First-principles data

crystal, method, remark, reaction energy for separately adsorbed reactants and products [eV]
surface reaction cyclo[C(C)CCHCHCHCH](a) → CCHCHCHCHCC(a) on the Ru(10-15) facet, r2SCAN+rVV10//rev-vdW-DF2, not checked against measurements, 0.33